crystal & space group & measured & theory & formation energy from the elements [eV atom⁻¹] \\
\hline
SnCdSbAs & Cc & - & r2SCAN+rVV10 & -0.11 \\
Pd$_{2}$AgRb$_{3}$F$_{9}$ & P$\bar{3}$m1 & - & r²SCAN & -2.12 \\
UAs$_{2}$O$_{6}$ & C2/m & - & r2SCAN+rVV10 & -2.16 \\
Al$_{6}$Pd$_{5}$Sr$_{3}$ & Pmmn & - & r²SCAN & -0.69 \\
Sr2Rh4GeSb3 & P-4m2 & - & r²SCAN & -0.77 \\
TcPb$_{2}$Br$_{8}$ & C2/m & - & r2SCAN+rVV10 & -0.80 \\
RuCuCs$_{2}$Cl$_{6}$ & P$\bar{3}$m1 & - & r2SCAN+rVV10 & -1.46 \\
W$_{5}$Ta$_{2}$Ti & I4/mmm & - & r²SCAN & -0.05 \\
Mn$_{2}$Ba$_{2}$CsF$_{11}$ & I4/mmm & - & r2SCAN+U & -3.41 \\
Ag$_{2}$BaGeTeSe$_{3}$ & P1 & - & r2SCAN+rVV10 & -0.77 \\
Au2Al2SeS3 & C2 & - & r²SCAN & -0.70 \\
Bi2CdS4 & C2/m & - & r2SCAN+rVV10 & -0.55 \\
O3-FeNaO$_{2}$ & - & formation enthalpy = -1.81 eV/atom (trigonal, 298 K) & r2SCAN+U & -1.80 \\
Sn$_{2}$In$_{2}$Au$_{5}$ & C2/m & - & r²SCAN & -0.16 \\
Y5SiTe4 & I4/m & - & r2SCAN+rVV10 & -1.51 \\
C$_{20}$H$_{16}$N$_{2}$O & P$\bar{1}$ & - & r2SCAN+rVV10 & -0.06 \\
NaMo$_{2}$O$_{13}$P$_{3}$ & P2$_{1}$/c & - & r2SCAN+U & -2.32 \\
CdPbAg$_{2}$Cl$_{6}$ & R$\bar{3}$ & - & r2SCAN+rVV10 & -1.09 \\
RbTl2GaF6 & P21/c & - & r²SCAN & -2.59 \\
SnCu$_{4}$Pd$_{7}$ & P$\bar{3}$m1 & - & r²SCAN & -0.18 \\
LaMn8P5 & Pmmn & - & r²SCAN & -0.68 \\
CuLaP & P6$_{3}$/mmc & - & r²SCAN & -1.13 \\
RhAuCl$_{4}$ & C2/c & - & r2SCAN+rVV10 & -0.66 \\
CoFe$_{4}$Zr$_{5}$ & P4/mmm & - & r²SCAN & -0.09 \\
Ir$_{2}$RbF$_{11}$ & Ibam & - & r²SCAN & -1.90 \\
Ce$_{2}$LiRbS$_{4}$ & Cmcm & - & r2SCAN+rVV10 & -2.11 \\
FeLi$_{3}$K$_{2}$O$_{4}$ & P2$_{1}$/c & - & r2SCAN+U & -1.87 \\
Sn$_{3}$AlZn$_{4}$Ba$_{2}$ & P$\bar{4}$m2 & - & r²SCAN & -0.43 \\
CuCo$_{2}$MnN & P4/mmm & - & r²SCAN & -0.10 \\
RuCoLa$_{6}$ & R$\bar{3}$ & - & r²SCAN & -0.10 \\
In$_{2}$Ca$_{8}$Si & Immm & - & r²SCAN & -0.35 \\
NaYCu2Sb2 & P-3m1 & - & r²SCAN & -0.62 \\